Simulation summary

With PBEsol+SOC, we obtain for CrRb3F6 in Fm-3m a highest spin magnetic moment among all atomic sites of 2.792 μB and a maximum absolute m_orb over all atomic sites of 0.036 μB.
With PET-OMat-S+D3(BJ) (machine-learned potential), we obtain for ordered In1.5Ga0.5S3 in P1 a G_VRH of 17.71 GPa, an E_VRH of 44.35 GPa, a maximum phonon frequency at Γ (simulation cell) of 372.8 cm⁻¹, a νH of 0.252, a longitudinal acoustic velocity (polycrystalline average) of 3.624 km/s and a polycrystalline transverse sound velocity of 2.086 km/s.
With DFT-HSE06, we obtain for a (11-20)-oriented surface of CoSnMgF6 in P312 (8.0-Å-thick slab) an E_vac − E_VBM of 7.10 eV.
With vdW-DF-C09, we obtain for RuB in P63/mmc (remark: doubtful: it includes the strain energy of another functional's geometry) a heat of formation of -0.30 eV per atom.
Calculations on a (100)-oriented surface of Ni2Co7Ir in C2/m (12.5-Å-thick slab) with DFT-PBEsol yield a computed band gap Eg of 0.00 eV.
With HISS, we obtain for a (110)-oriented surface of ZnCu2La3 in P4/mmm (10.3-Å-thick slab) an electron work function of 2.87 eV.
Calculations on a neutral Pt antisite on the Mg site (Pt(Mg)) (site 3 of 3) in Pt6MnMg5 in Immm (24-atom supercell, referenced to the pure elements) with MACE-MPA-0 (machine-learned potential) yield a defect formation enthalpy ΔHf of 1.31 eV.
Calculations on Pt3Ni2Pd4 in Fmm2 with DFT-PBEsol yield a crystallographic density Dx of 14.99 g/cm^3, an average nearest-neighbor distance of 2.632 Å, a cell length a of 3.823 Å, a lattice parameter b of 11.37 Å, a unit cell dimension c of 11.51 Å and a mean bond length at the Ni site for 12-fold coordination of 2.665 Å.
Calculations on a (11-20)-oriented surface of Ni3CoRu2 in P3m1 (5.2-Å-thick slab) with DFT-HSE06 (remark: doubtful) yield an electron work function of 4.18 eV.
With r²SCAN+D3(BJ), we obtain for Ta2CSeS in P2/m a volume per atom of 16.6 Å3/atom.
Calculations on a neutral Cs antisite on the K site (Cs(K)) in RhKCs2F6 in Fm-3m (40 atoms/cell) with r²SCAN+D3(BJ)-ATM yield a computed largest energy gap near the Fermi level of 2.563 eV and a computed occupied-unoccupied gap of 2.563 eV.
With optPBE-vdW, we obtain for ZrCoGe in Pnma a computed band gap Eg of 0.00 eV.
With DFT (LDA), we obtain for Ag substituting for Zn in HgZnSe2 in P-4m2 (1 in 8) (remark: doubtful: it includes the strain energy of another functional's geometry) an energy of substitution of 1.65 eV.
Calculations on the (100) surface of SnHgS2 in P-1 (11.2 Å film) with DFT-HSE06 (remark: doubtful) yield an electron work function of 5.22 eV.
Calculations on a neutral N vacancy (V(N)) (site 4 of 5) in In2B3N5 in Cm (30 atoms/cell) with DFT-r2SCAN yield a mean outward NN displacement Δr around the defect of 0.434 Å and a largest atomic shift in the host crystal of 0.435 Å.
Calculations on a neutral Ba self-interstitial (Ba(i)) in HfBa6O8 in Fm-3m (30-atom supercell, referenced to the pure elements) with DFT-PBEsol yield a defect formation enthalpy ΔHf of 0.92 eV.